{"compound": "Fe (iron)", "space_group": "Im-3m, cubic", "system": "Si_Fe at the 1/2⟨111⟩ screw dislocation, 1/2⟨111⟩ dislocation, line along ⟨111⟩, one defect every 7.4 Å along the dislocation", "method": "RPBE", "remark": "functionals differ widely in iron", "Hirshfeld moment of Si (at the core) [μB]": 0.09}